First-principles data

Calculations on LiClO4 (Cmcm) with r²SCAN+rVV10 yield a calculated smallest direct gap of 7.02 eV.
With r2SCAN meta-GGA, we obtain for Al₄ScTi (F-43m) a maximum on-site magnetic moment of 0.85 μ_B, a saturation magnetisation μ_0M_s of 0.10 T, a magnitude of the spin polarization at the Fermi level of 34 % and an energy of the lowest non-ferromagnetic order relative to the ferromagnetic state of 13 meV per magnetic atom.
With DFT (PBE), we obtain for cobalt(II) tantalate (P4₂/mnm) a heat of formation of -2.4 eV per atom.
Calculations on rubidium tellurite (P-3m1) with HSE06 hybrid DFT yield a calculated electronic band gap of 4.8 eV.